Calculated properties

TM gives Al2 Bi1 Ir1 O8 (space group Cmmm, orthorhombic) a total magnetic moment per atom of 0.13 μ_B/atom.

DFT (r2SCAN) predicts that Mn1 Pr1 Si1 (space group P4/nmm, tetragonal) (remark: 4f moments left out) has a total magnetic moment per atom of 0.61 μ_B/atom.

DFT (LDA) gives ordered La3MnIn0.5Ga0.5S7 (space group P3, trigonal) ((0001)-layered antiferromagnetic order) a total magnetic moment per atom of 0.00 μ_B/atom.

vdW-DF-cx predicts that Br5 Fe1 Li2 (space group Cm, monoclinic) has a total magnetic moment per atom of 0.00 μ_B/atom.

DFT (LDA) predicts that Co6 Ge4 Pt1 (space group P3m1, trigonal) (-1.5% (0001) biaxial strain) has a total magnetic moment per atom of 0.20 μ_B/atom.

SCAN+rVV10 gives Al4 Cr3 (space group I4/mmm, tetragonal) (-2.4% biaxial strain in (001), no Poisson relaxation) a total magnetic moment per atom of 0.29 μ_B/atom.

rVV10 predicts that Cu2MnGa (space group Fm-3m) has a total magnetic moment per atom of 0.89 μ_B/atom.

DFT (r2SCAN) gives Co5 Mg1 Zr4 (space group P4/mmm, tetragonal) (remark: doubtful) a total magnetic moment per atom of 0.37 μ_B/atom.

N12 predicts that Co1 Cu2 Ni3 (space group P3m1, trigonal) has a total magnetic moment per atom of 0.50 μ_B/atom.

DFT (r2SCAN) gives Ag1 Co3 In2 Ni2 (space group R3m, rhombohedral) (same cell size and shape as Pd3Ni2AgIn2) a total magnetic moment per atom of 0.82 μ_B/atom.

AM05 gives Fe3N (space group P6322) (spins up-down-up-down) a total magnetic moment per atom of 0.00 μ_B/atom. As measured, Fe3N (ε, P6322) has a saturation moment per atom of 1.5 μB.

LDA (VWN) gives NiCo6Ge (space group P-6m2) a total magnetic moment per atom of 1.11 μ_B/atom.

DFT (LDA) predicts that FePtB2 (space group Amm2) has a total magnetic moment per atom of 0.21 μ_B/atom.

DFT (r2SCAN) gives Ti2Co3Ni2Al3 (space group P4mm) a total magnetic moment per atom of 0.30 μ_B/atom.

hybrid DFT (HSE06) gives F6 Ge1 K2 Mn1 (space group R-3, rhombohedral) (+2% biaxial strain in (0001), no Poisson relaxation) a total magnetic moment per atom of 0.50 μ_B/atom.

PBEsol+SOC predicts that Co1 Cu3 Ni2 Pd2 (space group P4mm, tetragonal) has a total magnetic moment per atom of 0.39 μ_B/atom.

HSE12s gives Co1 Fe3 Ni7 Pt1 (space group Pmmm, orthorhombic) (-0.5% (001) biaxial strain) a total magnetic moment per atom of 1.54 μ_B/atom.

LDA+U predicts that Mg1 O3 V1 (space group Cmcm, orthorhombic) (-1% (010) biaxial strain) has a total magnetic moment per atom of 0.20 μ_B/atom.

DFT (PBEsol) predicts that Co2 Fe1 N1 Pt1 (space group P4/mmm, tetragonal) (pressurized to 12 GPa) has a total magnetic moment per atom of 1.15 μ_B/atom.

DFT (PBEsol) gives Heusler MnCo2Sb a total magnetic moment per atom of 1.48 μ_B/atom.

DFT (r2SCAN) predicts that Ir1 Mn1 (space group P4/mmm, tetragonal) (+1.5% biaxial strain in (001), no Poisson relaxation) has a total magnetic moment per atom of 0.00 μ_B/atom.

MS2 predicts that Co1 Fe1 Pd1 Pt1 (space group Pmmm, orthorhombic) has a total magnetic moment per atom of 1.45 μ_B/atom.

DFT (r2SCAN) gives MnPd4Pt (space group C2/m) a total magnetic moment per atom of 0.00 μ_B/atom.

hybrid DFT (HSE06) predicts that Er1 Li1 S2 (space group R-3m, rhombohedral) has a total magnetic moment per atom of 0.75 μ_B/atom.